Simulation summary

We ran rev-vdW-DF2 on dissociation of adsorbed C₂H₄ into 2 adsorbed CH₂ on the Al/Sc-terminated Al₃Sc(111) surface and found that its stretched C–C distance of the dissociating bond in the transition state is 2.28 Å, its imaginary frequency of the transition state (magnitude, rigid slab) is 332 cm-1, its net Bader charge of the adsorbate at the transition state is -1.99 e and its zero-point energy contribution to the forward activation barrier is -0.13 eV.
When the reaction Zn* + 2 HCl(g) + 2 NH3(g) → Zn vacancy holding 2 H + ZnCl2(NH3)2(g) at a top Zn atom (originally bonded to 3 O) on bare wurtzite ZnO(10-10) (1.34 nm² cell) is calculated with rev-vdW-DF2//r2SCAN+rVV10 (remark: not checked against measurements), the overall reaction energy per atom removed is -2.80 eV.
We ran r2SCAN+rVV10//rev-vdW-DF2 on the RhCl(CO)₂* + O* → RhCl(CO)* + CO₂* step on the (211) surface of Rh (remark: this method puts whole depositions too far uphill; the slab's lower magnetic state isn't used) and found that its reaction energy with each species adsorbed separately is -0.09 eV.
When a Cu interstitial defect (Cuᵢ) in 4H-carborundum (polytype 4H, defect charge +1, defect conc. 1E20/cm3, excl. free-carrier scattering) is calculated with PBEsol (partly with r2SCAN force constants) + T-matrix and Boltzmann transport (remark: the same calculation in r2SCAN missed its lab check on dopants that give free carriers; the defect's scattering is probably a little low; from a small supercell, whose images affect the defect strongly), the average phonon-defect relaxation rate 1/τ at 2 THz, force-constant change only is 0.081 ns⁻¹, the average phonon-defect relaxation rate 1/τ at 3 THz, force-constant change only is 0.45 ns⁻¹, the average phonon-defect relaxation rate 1/τ at 4 THz, force-constant change only is 1.7 ns⁻¹, the average phonon-defect relaxation rate 1/τ at 6 THz, force-constant change only is 13 ns⁻¹, the average phonon-defect relaxation rate 1/τ at 8 THz, force-constant change only is 63 ns⁻¹ and the average phonon-defect relaxation rate 1/τ at 12 THz, force-constant change only is 93 ns⁻¹.
We ran DFT-r2SCAN on a Zn atom (bonded to 4 O; 3.56 Å from the defect) at interstitial H (charge -1; as H on metal; nearest metals In at 1.8 Å, Ga at 2.2 Å, Ga at 2.7 Å, Zn at 3.1 Å and In at 3.1 Å) in a-In–Ga–Zn–O with cation ratio In:Ga:Zn = 1:2:1 (remark: such values missed their lab check; a learned potential made the glass; usually not the lowest form at this charge) and found that its ⁶⁷Zn NQCC (C_Q) is -14.3 MHz and its EFG asymmetry parameter η is 0.12.
When the initial uptake of bis(ethylcyclopentadienyl)ruthenium after the inhibitor hexafluoroacetylacetone (enol) (100 Pa; a layer with a one-molecule gap in each cell wherever it stays) on pristine Ru(0001) compared with an amorphous Si₃N₄ surface carrying 4.3 NH₂ and 4.3 NH groups per nm² (precursor pressure of 10 Pa) is calculated with transition-state theory on optB88-vdW//r2SCAN+rVV10 (no better than guessing on published processes) (remark: r2SCAN+rVV10 missed its lab check on sticking probabilities; first steps on ideal surfaces, not a film's selectivity; one patch of a glass that a learned potential made; the limits are for a further step that takes 1 s or no time; the slab has a lower form; this approach missed its lab check on selectivity; uptake on Ru(0001) may be too high), the lower bound on the uptake rate on Ru(0001) relative to that on Si₃N₄ at 150 °C, as log10 is 0.0 and the upper limit of the common logarithm of the uptake rate on Ru(0001) divided by that on Si₃N₄, 150 °C is 18.7.
We ran DFT-r2SCAN on a Ga atom (bonded to 4 O; 2.48 Å from the defect) at interstitial H (charge -1; as a hydroxyl; nearest metals Zn at 2.4 Å, Zn at 2.5 Å, Ga at 2.5 Å, Ga at 2.8 Å and In at 3.2 Å) in a-In–Ga–Zn–O with cation ratio In:Ga:Zn = 1:1:4 (remark: not checked against measurements; a learned potential made the glass; it may ionize in a larger cell; metals trap two of the electrons, and in HSE06 such forms are almost never as stable as charge +1; includes a lasting rearrangement of the glass; without the cell's charged background, about 0.2 eV higher per unit of positive charge; with the core hole its sign may differ) and found that its initial-state chemical shift of the Ga 1s binding energy from its mean in the defect-free film is -0.05 eV and its defect-induced initial-state shift in the Ga 1s binding energy of the same atom is -0.39 eV.
We ran HSE06-D3(BJ)//r2SCAN+rVV10 on the reaction Mg* + F* + Sn(acac)2(g) → Mg(acac)* + SnF(acac)(g) at a top Mg atom (originally bonded to 5 F) on MgF2(110) (1.58 nm² cell) (remark: not checked against measurements) and found that its ligand uptake energy (negative = exothermic) is -0.68 eV.
We ran r2SCAN+rVV10 on the band of the O-H stretch of hydrogen-bonded OH bonded to two Al (2 modes per cell) at the reacting site before the step O-H* + MoCl5 → O-MoCl4* + HCl on (0001)-oriented α-Al₂O₃ with a hydroxylated surface (15.3 bridging OH sites/nm²) (1.4 nm² supercell) (remark: not checked against measurements) and found that its per-cell infrared absorption intensity for light polarized normal to the surface is 0.5 km/mol.
When the reaction H* + H* → H2(g) (recombinative desorption) at two top atoms that surface each other across a trough (Ga-H and As-H) on otherwise adsorbate-free GaAs(110) surface (surface cell area 1.35 nm²) is calculated with transition-state theory on ωB97M-V//r2SCAN+rVV10 (remark: r2SCAN+rVV10 missed its lab check on barriers), the log10[k(400 °C)/s⁻¹] is 5.9, the log10[k(550 °C)/s⁻¹] is 7.2 and the log10[k(700 °C)/s⁻¹] is 8.1.
We ran PBEsol + Boltzmann transport on Nb-terminated A15 Nb3Al(110) with a flat, clean surface (cleavage plane chosen to leave the surface layer 0.92 Å above the adjacent (Al) layer, primitive (1×1) cell) (remark: the same calculation in r2SCAN missed its lab check on pure metals) and found that its fraction of drift momentum lost in surface scattering, 1 - p (0 if specular) is 0.566, its thickness-normalized surface resistivity contribution, Δρ·t per surface, thick film, current-direction average is 8.28 μΩ cm nm, its thickness-normalised excess resistivity Δρ·d for one surface of a thick film, current in the [001] direction is 6.64 μΩ cm nm, its thickness-normalised excess resistivity Δρ·d for one surface of a thick film, current in the [11̄0] direction is 9.94 μΩ cm nm, its 1 - p, unrelaxed (0 for a specular surface) is 0.584 and its Δρ·d per surface, thick-film limit, p = 0 is 14.62 μΩ cm nm.
We ran HSE06-D3(BJ)//r2SCAN+rVV10 on the reaction Ru(tmm)(CO)3 → Ru(tmm)(CO)2* + CO (Ru(tmm)(CO)3 = tricarbonyl(trimethylenemethane)ruthenium) at a full inhibitor layer of (dimethylamino)trimethylsilane (bound by SiMe3(NMe2) + H* → SiC3H9* + C2H7N; 3.9 per nm²) on amorphous Ta2O5 with 4.7 OH per nm² (1.27 nm² cell) (remark: not checked against measurements; from a constrained structure, not a true saddle; one patch of a glass that a learned potential made; the slab has a lower form) and found that its apparent barrier (transition state vs. separated reactants) is 5.61 eV, its surface reaction barrier starting from the adsorbed state is 6.18 eV and its transition-state energy difference between the inhibited and uninhibited surfaces (inhibited − uninhibited, each at its best site) is 4.96 eV.
We ran ωB97M-V/SMD//B3LYP-D4 with no outer waters on aqueous-phase ligand substitution ([Ag(NH₂OH)(H₂O)₃]⁺ + NH₂OH → [Ag(NH₂OH)₂(H₂O)]⁺ + 2 H₂O) (ligand, in any protonation state: hydroxylamine) (remark: this method missed its lab check; the method's mean absolute error on like measurements is 8.1 log units) and found that its decadic logarithm of the complexation constant at 25 °C is 3.3 and its standard reaction Gibbs energy at 25 °C is -18.7 kJ mol⁻¹.
When Mo((CH₃)₃CN)(NH₂)* dissociation to Mo(NH₂)* + (CH₃)₃CN* on β-Mo₂N(001) (Mo/N-terminated) is calculated with harmonic transition-state theory on rev-vdW-DF2 (remark: this method missed its lab check on barriers), the base-10 logarithm of the per-site reverse rate constant in s⁻¹ at 300 °C and unit coverages is 7.5.
When RuAl (ruthenium monoaluminide) (space group Pm3̄m) is calculated with PBEsol + non-self-consistent spin-orbit coupling on rescaled r2SCAN geometries (remark: not checked against measurements), the bulk ballistic conductance per unit area along [110] at 300 K is 1.34 ×10¹⁵ S/m².
When H₂S adsorbate on the clean (111) surface of platinum (undissociated, 0.94 molecules/nm²) is calculated with vdW-DF2, the closest bonding distance of adsorbate S to surface Pt is 2.41 Å.